Simulation summary

compound	case	functional	remark	Gibbs energy of the first transition state relative to the separated reactants (Si-O forms and H transfer, 25 °C) [kJ/mol]
aqueous Si–O bond cleavage by H2O, assisted by NH3, in the low-k organosilicate model cluster Si(CH3)2(OH)-OSiH3	3 additional explicit water molecules, 1 M etchant, associative mechanism	PBE0-D3(BJ)/SMD//B3LYP-D4	this method missed its lab check; in ωB97M-V/SMD it lies below a neighboring minimum, so is no barrier from that side	76.5